Simulation summary

1. ordered CsMg4Sb0.375As2.625 (P4mm, tetragonal): DFT-r2SCAN shear modulus 19 GPa, Young modulus 47 GPa
2. CsBiTe2 (P-3m1, trigonal): r²SCAN+rVV10 shear modulus 15 GPa, Young modulus 38 GPa
3. Nb5Se4 (I4/m): r²SCAN+rVV10 shear modulus 57 GPa, Young modulus 148 GPa
4. Cs5Cu2In2ReSe10 (C2/c, monoclinic): r²SCAN+rVV10 shear modulus 7 GPa, Young modulus 18 GPa
5. Tl4Ti3S14 (C2/c, monoclinic): r²SCAN+rVV10 shear modulus 11 GPa, Young modulus 30 GPa
6. Ag8MnIn7Te12Se3I (P1): r²SCAN+rVV10 shear modulus 12 GPa, Young modulus 34 GPa
7. ordered Ti2W0.5Mo0.5Bi (P4/mmm, tetragonal): DFT-r2SCAN shear modulus 54 GPa, Young modulus 144 GPa
8. V4SiSb2 (I4/mcm): DFT-PBEsol shear modulus 86 GPa, Young modulus 212 GPa
9. Cs2C2O4 (Pbam): r²SCAN+rVV10 shear modulus 9 GPa, Young modulus 25 GPa
10. RbTa2N3 (P-3m1): DFT-r2SCAN shear modulus 100 GPa, Young modulus 250 GPa
11. Zr2Si2AsTe (P4/nmm, tetragonal): DFT-r2SCAN shear modulus 69 GPa, Young modulus 169 GPa
12. Pt15RuAsS15 (P1, triclinic): DFT-r2SCAN shear modulus 51 GPa, Young modulus 136 GPa